Simulation summary

Calculations on the (010) surface of CsLiCd3O4 in Cm (7.5 Å film) with hybrid DFT (HSE06) yield a calculated direct band gap of 2.428 eV. Calculations on a neutral O vacancy in HfYBa2O6 in Fm-3m (40-atom cell) with DFT (r2SCAN) yield a mean outward displacement of first-shell atoms from the defect site of 0.120 angstrom and a maximum atomic displacement in the host lattice of 0.332 angstrom.